First-principles data

[HSE06 ΔSCF on r2SCAN+rVV10 geometries] amorphous Al2O3 with 7.2 OH per nm², F atom (bonded to C; one of 6 alike) of intact adsorbed hexafluoroacetylacetone (enol), coverage 0.90 per nm² (remark: not checked against measurements; one small patch, and a learned potential made the glass; the surface is metastable, as it has a lower form): core-level F 1s binding-energy shift relative to F bonded to C in gaseous Hhfac, a mean over 6 such atoms = -0.78 eV
[RPBE ΔSCF on r2SCAN+rVV10 geometries] bare TiN(100), F atom (bonded to C, and to Ti of the surface) of intact adsorbed CH3F, coverage 0.86 per nm² (remark: not checked against measurements): F 1s BE shift (after adding the work function of the surface without adsorbates, reference: F attached to C in CH3F vapor) = -2.42 eV
[r2SCAN ΔSCF on r2SCAN+rVV10 geometries] (001)-oriented monoclinic HfO2 after surface hydroxylation (7.6 × 10¹⁴ OH/cm² in bridging sites), F atom (bonded to Mo, and to Hf of the surface) of intact adsorbed MoF6, at a coverage of 0.95/nm² (remark: not checked against measurements; at best metastable, as a reacted form is lower): ΔBE(F 1s) vs. F bonded to Mo in MoF6(g) = -3.11 eV, ΔBE_initial(F 1s) vs. F bonded to Mo in MoF6(g) = -1.96 eV, final-state relaxation contribution to the F 1s chemical shift from fluorine bonded to molybdenum in the free MoF6 molecule = -1.15 eV